Simulation summary

Formula & Symmetry & Case & Method & Remark & Result \\
\hline
ScSbSeTe2 & R3m & sheet, 1 layer & DFT (LDA) & - & calculated Eg 0.95 eV \\
InGaAsSb & P3m1 & - & PET-OMat-S (machine-learned potential) & - & V/N 30.2 Å3/atom \\
Mg5ZnO6 & - & (100) film, about 13 Å thick & DFT-PBEsol & - & calculated Eg 3.17 eV \\
GeSb2Se2Te2 & R3m & sheet, number of layers: 2 & DFT-HSE06 & doubtful: the step to a band edge, which was taken from another method's bands, may not hold here & E_vac − E_CBM 4.69 eV \\